Computed values

Compound, Space group, Case, Theory, Average DOS within approximately ±0.2 eV of the Fermi level [states/eV per atom]
RuNi3, Pmmn, "(100) surface, 4.1 Å film", DFT (PBEsol), 1.769